DFT results

amorphous Si-Al-Zr-B-O-N (cation ratio Si:Al:Zr:B = 42:23:23:12, N/(N+O) = 0.44); r2SCAN+rVV10 (remark: a learned potential made the glass); longitudinal speed of sound 7.18 km/s; shear wave velocity 3.95 km/s
amorphous Si-B-Ca-O-N (cation ratio Si:B:Ca = 78:14:8, N/(N+O) = 0.78); r2SCAN+rVV10 (remark: a learned potential made the glass); longitudinal speed of sound 8.98 km/s; shear wave velocity 5.13 km/s